DFT results

We ran r2SCAN on CaCo₂Sn₂ (I4/mmm) and found that its enthalpy of formation is -0.09 eV per atom. When B₆Eu₅W₂ (R3̄m) is calculated with PBE+U, the enthalpy of formation is 0.04 eV per atom. We ran PET-OMat-S (machine-learned potential) on CrPb₄S₂Te₃ (I4mm) and found that its enthalpy of formation is -0.32 eV per atom. When AlMn₃ (P4/mmm) is calculated with PBEsol, the enthalpy of formation is -0.13 eV per atom. When CoRu2Ni3Si6 (P4mm) is calculated with PBEsol, the enthalpy of formation is -0.55 eV per atom. When BaNiSn₃ (I4mm) is calculated with RPA@r2SCAN, the enthalpy of formation is -0.52 eV per atom. We ran LDA on Li₂MoNaO₄ (P4̄2₁m) (remark: doubtful: it includes the strain energy of another functional's geometry) and found that its enthalpy of formation is -1.82 eV per atom. We ran BEEF-vdW on CuHgGe2P3As (P1) (remark: doubtful: it includes the strain energy of another functional's geometry) and found that its enthalpy of formation is 0.08 eV per atom.